HSE run on CaCu4Si3 (#123), Bi-on-Si substitution (BiSi) (5-fold site), on 1 of 12 sublattice sites finished: density of states within about 0.4 eV of the Fermi energy = 0.270 states/eV per atom
r²SCAN run on Y3Sc2AlN6 (#12), neutral antisite Sc on the Y sublattice (ScY) (site 2 of 2), supercell size: 36 atoms finished: mean radial shift ⟨Δr⟩ of the defect's first neighbours (negative if inward) = -0.084 angstrom, maximum atomic displacement in the host lattice = 0.171 angstrom